PBEsol predicts that a Cl_S center in B1 lead sulfide (on 1 of 16 sublattice sites) (remark: doubtful: it includes the strain energy of another functional's geometry) has a substitution energy E_sub of -0.3 eV.
MACE-MPA-0 (machine-learned potential) predicts that a neutral V_La center (next to 1 N and 3 O) in La3Al3N2O6 (Cm, #8) (28-atom supercell, elemental reference states) has an E_f of 8.2 eV.
PET-OMAD-S (machine-learned potential) gives a neutral V_Pt center (next to 8 Pt and 4 Rh) in Pt5Rh3 (I4/mmm, #139) ((001) biaxial strain ε = -0.5%, 32-atom cell, Rh-rich limit) an E_f of 1.2 eV.
PBE predicts that a neutral N_i center in TiTaAl6 (Cmmm, #65) (32-atom supercell, elemental reference states) (remark: doubtful: it includes the strain energy of another functional's geometry) has an E_f of 0.2 eV.